Calculated properties

At the DFT-r2SCAN level, MgCa2AsP (Cmc2_1) shows a per-axis rms displacement of Ca atoms from equilibrium at 298 K of 0.104 Å, a per-axis rms displacement of Mg atoms from equilibrium at 298 K of 0.096 Å, a per-axis rms displacement of As atoms from equilibrium at 298 K of 0.088 Å and a per-axis rms displacement of P atoms from equilibrium at 298 K of 0.095 Å.
At the r2SCAN+U level, WFe2Ba3O9 (P6_3mc) shows a per-axis rms displacement of Ba atoms from equilibrium at 298 K of 0.082 Å, a per-axis rms displacement of Fe atoms from equilibrium at 298 K of 0.069 Å, a per-axis rms displacement of W atoms from equilibrium at 298 K of 0.061 Å and a per-axis rms displacement of O atoms from equilibrium at 298 K of 0.090 Å.
At the DFT-r2SCAN level, ZnGdPO (R-3m) shows a per-axis rms displacement of Gd atoms from equilibrium at 298 K of 0.068 Å, a per-axis rms displacement of Zn atoms from equilibrium at 298 K of 0.092 Å, a per-axis rms displacement of P atoms from equilibrium at 298 K of 0.078 Å and a per-axis rms displacement of O atoms from equilibrium at 298 K of 0.078 Å.
At the DFT-r2SCAN level, calcium pyroborate (P2_12_12_1) shows a per-axis rms displacement of Ca atoms from equilibrium at 298 K of 0.083 Å, a per-axis rms displacement of B atoms from equilibrium at 298 K of 0.081 Å and a per-axis rms displacement of O atoms from equilibrium at 298 K of 0.095 Å.
At the DFT-r2SCAN level, Zn2BaSi2 (I4/mmm) shows a per-axis rms displacement of Ba atoms from equilibrium at 298 K of 0.087 Å, a per-axis rms displacement of Zn atoms from equilibrium at 298 K of 0.102 Å and a per-axis rms displacement of Si atoms from equilibrium at 298 K of 0.086 Å.
At the DFT-r2SCAN level, magnesium dititanate (Cmc2_1) shows a per-axis rms displacement of Mg atoms from equilibrium at 298 K of 0.073 Å, a per-axis rms displacement of Ti atoms from equilibrium at 298 K of 0.066 Å and a per-axis rms displacement of O atoms from equilibrium at 298 K of 0.081 Å.
At the DFT-r2SCAN level, SnGa2O4 (Ama2) shows a per-axis rms displacement of Ga atoms from equilibrium at 298 K of 0.090 Å, a per-axis rms displacement of Sn atoms from equilibrium at 298 K of 0.104 Å and a per-axis rms displacement of O atoms from equilibrium at 298 K of 0.115 Å.
At the DFT-r2SCAN level, MoGd2O6 (I4_1/acd) shows a per-axis rms displacement of Gd atoms from equilibrium at 298 K of 0.069 Å, a per-axis rms displacement of Mo atoms from equilibrium at 298 K of 0.086 Å and a per-axis rms displacement of O atoms from equilibrium at 298 K of 0.096 Å.
According to DFT-r2SCAN, ZrSmF7 (P2_1/c) has a per-axis rms displacement of Sm atoms from equilibrium at 298 K of 0.077 Å, a per-axis rms displacement of Zr atoms from equilibrium at 298 K of 0.078 Å and a per-axis rms displacement of F atoms from equilibrium at 298 K of 0.131 Å.
According to r2SCAN+U, ferric arsenate (Imma) has a per-axis rms displacement of Fe atoms from equilibrium at 298 K of 0.074 Å, a per-axis rms displacement of As atoms from equilibrium at 298 K of 0.069 Å and a per-axis rms displacement of O atoms from equilibrium at 298 K of 0.090 Å.
At the DFT-r2SCAN level, Ga7S10 (R32) shows a per-axis rms displacement of Ga atoms from equilibrium at 298 K of 0.102 Å and a per-axis rms displacement of S atoms from equilibrium at 298 K of 0.107 Å.
At the DFT-r2SCAN level, rock-salt zinc oxide (Fm-3m) shows a per-axis rms displacement of Zn atoms from equilibrium at 298 K of 0.075 Å and a per-axis rms displacement of O atoms from equilibrium at 298 K of 0.080 Å.
According to DFT-r2SCAN, Zn3BeS4 (I-42m) has a per-axis rms displacement of Zn atoms from equilibrium at 298 K of 0.096 Å, a per-axis rms displacement of Be atoms from equilibrium at 298 K of 0.094 Å and a per-axis rms displacement of S atoms from equilibrium at 298 K of 0.083 Å.
At the r2SCAN+rVV10 level, Ba4CaTe5 (R-3m) shows a per-axis rms displacement of Ba atoms from equilibrium at 298 K of 0.109 Å, a per-axis rms displacement of Ca atoms from equilibrium at 298 K of 0.118 Å and a per-axis rms displacement of Te atoms from equilibrium at 298 K of 0.110 Å.
At the DFT-r2SCAN level, CdBeSe2 (Pmc21) shows a per-axis rms displacement of Cd atoms from equilibrium at 298 K of 0.119 Å, a per-axis rms displacement of Be atoms from equilibrium at 298 K of 0.110 Å and a per-axis rms displacement of Se atoms from equilibrium at 298 K of 0.098 Å.
According to DFT-r2SCAN, Sn3SbF9 (Pbcm) has a per-axis rms displacement of Sn atoms from equilibrium at 298 K of 0.143 Å, a per-axis rms displacement of Sb atoms from equilibrium at 298 K of 0.133 Å and a per-axis rms displacement of F atoms from equilibrium at 298 K of 0.191 Å.